First-principles data

| Formula | Symmetry | Theory | Result |
|---|---|---|---|
| Li4HoEr3S8 | R-3m, No. 166 | r2SCAN meta-GGA | Ho 5d electron count per atom (filled states) 1.9; Er 5d electron count per atom (filled states) 1.8; S 3p electron count per atom (filled states) 4.9; normalized first moment of the occupied S 3p projected density of states about the VBM -1.83 eV |
| C32H22F10N2O6 | P-1, No. 2 | r2SCAN+rVV10 | C 2p electron count per atom (filled states) 2.5; normalized first moment of the occupied C 2p projected density of states about the VBM -5.06 eV; H 1s electron count per atom (filled states) 0.6; normalized first moment of the occupied H 1s projected density of states about the VBM -5.13 eV; O 2p electron count per atom (filled states) 4.6; normalized first moment of the occupied O 2p projected density of states about the VBM -4.08 eV |
| NpPuBr5 | P21/m, No. 11 | r2SCAN+rVV10 | Br 4p electron count per atom (filled states) 5.2; normalized first moment of the occupied Br 4p projected density of states about the VBM -4.46 eV |
| RaCrF4 | I4/mcm, No. 140 | r2SCAN+U | Cr 3d electron count per atom (filled states) 4.3; normalized first moment of the occupied Cr 3d projected density of states about the VBM -0.84 eV; F 2p electron count per atom (filled states) 5.8; normalized first moment of the occupied F 2p projected density of states about the VBM -4.52 eV |
| Mg2NiPdAs2 | Ibam, No. 72 | r2SCAN meta-GGA | Ni 3d electron count per atom (filled states) 9.0; EF-referenced center of mass of the occupied Ni 3d partial DOS -1.88 eV; Pd 4d electron count per atom (filled states) 9.4; EF-referenced center of mass of the occupied Pd 4d partial DOS -3.46 eV; As 4s electron count per atom (filled states) 1.7; EF-referenced center of mass of the occupied As 4s partial DOS -11.70 eV |
| LaNiCuGa | R3m, No. 160 | r2SCAN meta-GGA | Cu 3d electron count per atom (filled states) 9.7; EF-referenced center of mass of the occupied Cu 3d partial DOS -3.44 eV; Ga 4s electron count per atom (filled states) 1.2; EF-referenced center of mass of the occupied Ga 4s partial DOS -7.02 eV; Ga 4p electron count per atom (filled states) 2.6; EF-referenced center of mass of the occupied Ga 4p partial DOS -2.72 eV |
| ZrPdPt4 | Cmcm, No. 63 | r2SCAN meta-GGA | Zr 4d electron count per atom (filled states) 2.9; EF-referenced center of mass of the occupied Zr 4d partial DOS -3.45 eV; Pd 4d electron count per atom (filled states) 9.3; EF-referenced center of mass of the occupied Pd 4d partial DOS -2.83 eV; Pt 5d electron count per atom (filled states) 9.0; EF-referenced center of mass of the occupied Pt 5d partial DOS -3.34 eV |
| Rb2AgCuCl4 | Fddd, No. 70 | r2SCAN+rVV10 | Cl 3p electron count per atom (filled states) 5.7; normalized first moment of the occupied Cl 3p projected density of states about the VBM -3.51 eV |
| Ca5Ga2As | I4/mcm | r2SCAN meta-GGA | As 4p electron count per atom (filled states) 4.9; EF-referenced center of mass of the occupied As 4p partial DOS -2.51 eV |
| CsCrSnSe4 | Pm, No. 6 | r2SCAN+rVV10 | Cs 5p electron count per atom (filled states) 6.0; normalized first moment of the occupied Cs 5p projected density of states about the VBM -8.56 eV; Cr 3d electron count per atom (filled states) 4.7; normalized first moment of the occupied Cr 3d projected density of states about the VBM -1.77 eV; Sn 5s electron count per atom (filled states) 1.3; normalized first moment of the occupied Sn 5s projected density of states about the VBM -7.47 eV |
| CaZn2Ga3 | P6/mmm, No. 191 | r2SCAN meta-GGA | Zn 3d electron count per atom (filled states) 9.9; EF-referenced center of mass of the occupied Zn 3d partial DOS -8.13 eV; Ga 4s electron count per atom (filled states) 1.3; EF-referenced center of mass of the occupied Ga 4s partial DOS -6.50 eV; Ga 4p electron count per atom (filled states) 2.8; EF-referenced center of mass of the occupied Ga 4p partial DOS -3.74 eV |
| Nd4Si2O7Se3 | I41/amd, No. 141 | r2SCAN meta-GGA | Se 4p electron count per atom (filled states) 4.7; normalized first moment of the occupied Se 4p projected density of states about the VBM -1.60 eV |